Calculated properties

crystal, symmetry, case, method, remark, result
tungsten disulfide (WS2), "P63/mmc, no. 194", "2H, tensile loading ∥ [10-10], uniaxial stress state", optB88-vdW, -, true stress at 1% tensile strain 2.13 GPa; true stress at 2.5% tensile strain 5.09 GPa; true stress at 5% tensile strain 9.47 GPa; true stress at 7.5% tensile strain 13.2 GPa; true stress at 10% tensile strain 16.4 GPa; true stress at 12.5% tensile strain 19.1 GPa
vapor-phase conversion of RhCl(PF3)2 and N2O to RhOCl(PF3)2 and N2 via oxygen transfer, -, -, r2SCAN-D4//ωB97X-D3(BJ), "the same calculation in ωB97M-V missed its lab check on activation energies; a lower saddle may exist; part of the path wasn't followed, so the barrier may be higher; a far lower saddle may exist", "H(TS) − H(reactants) at 298 K, triplet path, reactants at infinite separation 148.0 kJ mol⁻¹"